Crystal, Space group, System, Functional, Remark, Surface energy σ [J m⁻²]
(100)-oriented AsS₃Sc₄ surface, No. 139, -, DFT-r2SCAN, -, 0.64
(01-13)-oriented HfN₃Ti₂ surface, No. 164, -, DFT-r2SCAN, -, 1.88
(11-24)-oriented PbSr₂ surface, No. 194, -, DFT-r2SCAN, -, 0.61
Ti4C2N, Cmmm, (010) surface, DFT-r2SCAN, -, 2.10
(11-24)-oriented AlB₄Dy surface, No. 191, -, DFT-r2SCAN, -, 1.98
Cu4Zn3Sn, Im-3m, (211) surface, DFT-r2SCAN, -, 0.83
(110)-oriented BiCsMg surface, No. 198, -, DFT-r2SCAN, -, 0.28
(001)-oriented Hf₃S₆Y surface, No. 12, -, r2SCAN+rVV10, -, 0.82
(100)-oriented AsInKSbZn surface, No. 62, -, r2SCAN+rVV10, -, 0.55
(010)-oriented AlO₆SrTiY surface, No. 7, -, DFT-r2SCAN, perhaps lowered by a distortion, 1.34
(10-12)-oriented CoMn₃Pd₂ surface, No. 164, -, DFT-r2SCAN, -, 1.82
ZnGaAlO4, Imma, (001) surface, DFT-r2SCAN, -, 1.54
HgCdTe2, I-42d, (100) surface, DFT-r2SCAN, -, 0.23
wurtzite CdSe, P63mc, (21-30) surface, DFT-r2SCAN, -, 0.33
(201)-oriented BeRuSi surface, No. 43, -, DFT-r2SCAN, may be polar, 2.65
GeS₂ (germanium disulfide), No. 137, (001) surface plane, r2SCAN+rVV10, -, 0.13
Zr2OsPtSb2, I-42d, (102) surface, DFT-r2SCAN, -, 1.71
(11-20)-oriented CaCuHf₃Pt₃SbSn₃ surface, No. 160, -, DFT-r2SCAN, -, 1.64
(110)-oriented Cu₃In₆SiTe₁₃Tl surface, No. 1, -, r2SCAN+rVV10, may be polar, 0.45
(041)-oriented B₄NbY surface, No. 55, -, DFT-r2SCAN, -, 2.22
(21-30)-oriented Ge₃LaO₁₃SrY₃ surface, No. 173, -, DFT-r2SCAN, -, 1.30
(130)-oriented B₂GeO₁₂Sc₂Zr₂ surface, No. 5, -, DFT-r2SCAN, -, 1.21
(20-1)-oriented AlF₆NOZn surface, No. 12, -, DFT-r2SCAN, -, 0.42
(01-12)-oriented KNbS₂ surface, No. 160, -, DFT-r2SCAN, may be polar, 0.92